r2SCAN+rVV10//rev-vdW-DF2 gives the reaction Ni(EtCp)2(g) + 5 CH3CH(CH3)OH(g) → Ni(s) + 5 CH3C(CH3)O(g) + 7 C2H4(g) (remark: this method missed its lab check, putting depositions too far uphill) an electronic reaction energy of 5.97 eV, a reaction free energy with each gas at 1 bar (200 °C) of 0.19 eV, a reaction free energy with each gas at 1 bar (300 °C) of -0.86 eV and a reaction free energy with each gas at 1 bar (400 °C) of -1.90 eV.